According to rev-vdW-DF2, As in place of one Si atom 6.1 Å below the Si-terminated CoSi2(111) surface (remark: this method missed its lab check on pure metals; the thin clean slab is slightly more stable with its upper planes slid) has a substitution energy (As taken from gaseous AsH3 minus 3/2 H2, Si returned to solid Si) of -0.04 eV. According to HSE06 on r²SCAN geometries, an O atom (bonded to 1 In, 1 Ga and 2 Zn; 3.08 Å from the defect) at an O vacancy (charge +2; the missing O was bonded to 2 In, 1 Ga and 1 Zn; nearest metals Ga at 2.0 Å, In at 2.1 Å, In at 2.5 Å, Zn at 2.6 Å and Zn at 3.2 Å) in a-InGaZnO (In:Ga:Zn = 4:2:3) (remark: such values missed their lab check; a learned potential made the glass) has a quadrupole coupling C_Q of ¹⁷O of 3.28 MHz. According to scalar-relativistic PBE0, an isolated pair of neutral H and Cl atoms (lowest electronic state found, head-on collision, by centre-of-mass energy) (remark: not checked against measurements) has a distance of closest approach (at 1000 eV) of 0.1215 Å and a distance of closest approach (at 3000 eV) of 0.0567 Å. According to optB88-vdW//rev-vdW-DF2, NbBr3 adsorbed on Si-terminated NbSi2(10-12) (remark: the same calculation in rev-vdW-DF2 missed its lab check on binding energies; the surface itself rearranges) has a harmonic free energy of adsorption at 10 Pa (200 °C) of -2.96 eV, a harmonic free energy of adsorption at 10 Pa (300 °C) of -2.66 eV and a harmonic free energy of adsorption at 10 Pa (400 °C) of -2.36 eV. According to r²SCAN ΔSCF on HSE06 geometries, an O atom (bonded to 1 Si at 1.61 Å, 1 In at 2.02 Å and 1 Zn at 2.30 Å; 2.6 Å from the defect's centre; 0.5 Å into the amorphous SiO2 from the interface) at an O vacancy with added F (charge +1; 2.1 Å into the amorphous SiO2 from the interface) in a stack of amorphous InGaZnO4 capped with amorphous SiO2 (remark: atoms' shifts narrowly missed their lab check; one small model of the interface; includes a wider rearrangement of the stack; atoms move off their sites) has a core-level O 1s binding-energy shift (relative to the same atom without the defect) of 1.13 eV. At the r²SCAN level, an ordered alloy with Y substituting for 1 of 8 Al atoms in AlN (P6_3mc, no. 186) (wurtzite structure, neutral Al7YN8 cell of symmetry P3m1, in shear on (10-10) along [-12-10], other stresses relaxed) shows a distance between the Al-N neighbours that the load stretches most (at 0% shear strain) of 1.961 Å, a distance between the Al-N neighbours that the load stretches most (at 1.4% shear strain) of 1.965 Å, a distance between the Al-N neighbours that the load stretches most (at 3.5% shear strain) of 1.971 Å, a distance between the Al-N neighbours that the load stretches most (at 7% shear strain) of 1.983 Å, a distance between the Al-N neighbours that the load stretches most (at 10.5% shear strain) of 1.999 Å and a distance between the Al-N neighbours that the load stretches most (at 14% shear strain) of 2.019 Å. At the r²SCAN level, an O atom (bonded to 3 Zn; 3.28 Å from the defect) at interstitial H (charge -1; as H on metal; nearest metals Zn at 1.7 Å, Zn at 1.7 Å, Zn at 2.8 Å, Ga at 2.8 Å and Zn at 3.1 Å) in amorphous Ga-Zn oxide (Ga:Zn = 1:2) (remark: such values missed their lab check; a learned potential made the glass; usually not the lowest form at this charge) shows a quadrupole coupling C_Q of ¹⁷O of 3.72 MHz and a field-gradient asymmetry η of 0.37. At the r²SCAN ΔSCF on r²SCAN+rVV10 geometries level, a Cl atom (bonded to Al and 2 Ru of the surface; one of 3 alike) of reacted Si2Cl6 (split into Cl3Si2 (on Ru) and 3 × Cl (on Al and Ru)) on bare, unpassivated (110) RuAl (coverage 1.00 per nm²) (remark: its lab check passed, but had no case like this; other products may be lower) shows a core-level Cl 2p3/2 binding energy (from the Fermi level, calibrated to one measured line) of 198.99 eV. According to LDA on r²SCAN+rVV10 geometries, a Pca2_1 Hf0.5Zr0.5O2 (110) slab in vacuum (8 cation layers) (polar axis c, Hf and Zr in alternate planes, with 4 H2O taken up on each face per 37 Å² cell) (remark: not checked against measurements) has an energy relative to the bulk monoclinic (P21/c) phase and free H2O at 0 K of -294.9 meV per cation and an energy of the crystal that it was cut from relative to the bulk monoclinic (P21/c) phase of 43.9 meV per cation. At the transition-state theory on rev-vdW-DF2//r²SCAN+rVV10 level, the reaction Ru(EtCp)2 → C14H17Ru* + H* (by C-H scission, on the surface's metal atoms; Ru(EtCp)2 = bis(ethylcyclopentadienyl)ruthenium) at a full inhibitor layer of CF3COOH (bound by CF3COOH → C2O2F3* + ½ H2; 5.6 per nm²) on bare TiN(100) (1.78 nm² cell, gas at 10 Pa) (remark: not checked against measurements; from a constrained structure, not a true saddle; with estimated vibrations) shows a Arrhenius activation energy of the reaction from the adsorbed state (250 °C) of 4.30 eV, a log10 of the rate constant of the reaction from the adsorbed state in s⁻¹ (250 °C) of -27.9 and a log10 of the reaction probability per collision (250 °C) of -40.5. At the r²SCAN-D4//ωB97X-D3(BJ) level, the gas-phase dissociation Cu(CO) → Cu + CO (remark: not checked against measurements) shows a bond dissociation energy at 0 K of 0.94 eV. According to r²SCAN+rVV10, a surface Pd atom (bonded to 9 Pd; level with the surface's top heavy atom; one of 16 alike) of clean (111) surface of palladium has a shortest bond length Pd-Pd of 2.75 Å and a longest bond length Pd-Pd of 2.76 Å.